Computed values

NiRh8 (I4/mmm), (001) slab, 5.6 Å film by HISS (remark: doubtful: it includes the strain energy of another functional's geometry) -> surface energy σ 2.6 J m-2
NbPt5V4 (P4/mmm) by optB88-vdW -> mean density of states in a window of roughly ±0.4 eV centred on EF 0.838 states/eV per atom
Ba3S5Si (P-43m) by TASK -> electron band mass 0.62 m_e
As5Ga2In4P (C2), Ti_In center (next to 3 As and 1 P), 1 in 12 by HSE06 (remark: doubtful) -> calculated widest DOS gap near the Fermi level EF 0.950 eV
AgSe5Sn4 (I4/m), (110) slab, 13.0 Å film by PBEsol+D3 -> mean density of states in a window of roughly ±0.2 eV centred on EF 0.355 states/eV per atom
Hf3Te (I-4), (110) slab, 7.9 Å film by r2SCAN -> E_vac − EF 3.8 eV
BaFS (C2/m), (100) slab, 8.8 Å film by r2SCAN -> surface energy σ 0.7 J m-2
H2S2Sr (P-3m1), two-dimensional (2D) nanosheet, 1 layer by rVV10 -> CBM depth below vacuum 1.7 eV
FeInTi2 (P-1) by HSE03 -> calculated VBM–CBM gap 0.0 eV
CMo2, film, in (11-20) orientation,, about 10 Å thick by r2SCAN -> mean density of states in a window of roughly ±0.2 eV centred on EF 0.772 states/eV per atom
NaPt3O4 (Pm-3n), C substituting for O, 1 in 16 by r2SCAN -> ΔE_sub 2.6 eV
Y2Ge (P31m), neutral Y vacancy (12-fold site), 27-atom cell, Y-rich by PBEsol -> formation energy E_f 1.6 eV
Na3ScF6 (P21/c), (001) surface, 16.2 Å film by r2SCAN-L (remark: doubtful: it includes the strain energy of another functional's geometry) -> surface energy σ 0.5 J m-2
chalcopyrite As2SiZn (I-42d), Ir_Si center, 1 in 8 by LDA (remark: doubtful) -> calculated widest DOS gap near the Fermi level EF 0.289 eV [experiment: undoped As2SiZn (I-42d): band gap = 1.74 eV]
CuMnO2 (I4122) by r2SCAN -> net spin moment 1.0 Bohr magnetons per atom
OS2Yb2 (P21/c), (010) slab, 6.7 Å film by PBEsol (remark: 4f levels left out) -> CBM depth below vacuum 3.7 eV
LaSSe (Cm) by MACE-MPA-0+D3(BJ) (machine-learned potential) -> transverse sound velocity vt of the polycrystalline aggregate 2.054 km s⁻¹, elastic Debye temperature θD 228.8 K
MoN2Nb (P-6m2), neutral V_Nb center, 36-atom cell by optB88-vdW -> mean density of states in a window of roughly ±0.4 eV centred on EF 0.369 states/eV per atom
PdTi2Zn (F-43m), Ga_Zn center, 1 in 8 by r2SCAN+D3(BJ) -> ΔE_sub -0.8 eV
AuMg4Pd3 (R-3m), neutral V_Pd center (site 2 of 2), 32-atom cell, from the pure elements by PET-MAD-S 1.6 (machine-learned potential) -> formation energy E_f 1.3 eV
C2Mo3N2Ti5 (C2), neutral V_Ti center (site 1 of 4), 36-atom cell by r2SCAN -> mean outward relaxation of the nearest neighbours around the defect -0.035 Å, largest atomic shift in the host crystal 0.147 Å
Ge5Se6 (C2/m) by LDA -> mean density of states in a window of roughly ±0.4 eV centred on EF 0.417 states/eV per atom
F4K2Pd (P4/mmm), neutral V_Pd center, 28-atom cell by r2SCAN+D3(BJ) -> total magnetic moment per cell 0.000 μ_B, max. atomic spin moment ms 0.306 μ_B
Li2H2Zn2C2SeO7 (Cm), far pair by HSE06 -> lattice constant a 11.08 Å, length of lattice vector b 6.887 Å, lattice parameter c 11.54 Å, shortest Se–Se distance 4.355 Å
AuZnZr2 (P4/mmm), (110) slab, 6.6 Å film by MVS -> E_vac − EF 3.8 eV
CoFe (P-3m1), Au_Co center (site 2 of 3), 1 in 18 by PBEsol -> mean density of states in a window of roughly ±0.4 eV centred on EF 0.808 states/eV per atom, spin polarization P close to the Fermi level -50.90 %, total magnetic moment per cell 76.91 μ_B, max. atomic spin moment ms 2.743 μ_B
TaW6 (R-3), (10-10) slab, 10.3 Å film by r2SCAN -> mean distance to the closest neighbouring atom 2.666 Å, z_max − z_min of the slab's atomic positions 9.434 Å, minimum interatomic distance 2.526 Å
RuZr5 (C2/m) by WC -> mean density of states in a window of roughly ±0.4 eV centred on EF 1.186 states/eV per atom
Ag3NO3Se (R3c), Br_Se center, 1 in 4 by PBEsol+D3(BJ) (remark: doubtful: it includes the strain energy of another functional's geometry) -> ΔE_sub 3.7 eV
Al4Ga3P3Sb4 (Cm), neutral V_Ga center (next to 2 P and 2 Sb), 42-atom cell by HSE06 -> calculated widest DOS gap near the Fermi level EF 0.774 eV, calculated highest occupied to lowest unoccupied eigenvalue gap 0.000 eV
Cd3MgSSe3 (Cm), (010) slab, 6.4 Å film by HSEsol -> CBM depth below vacuum 3.7 eV
AlGa3Sb4 (Amm2), neutral V_Al center, 32-atom cell, from the pure elements by PBEsol -> formation energy E_f 2.0 eV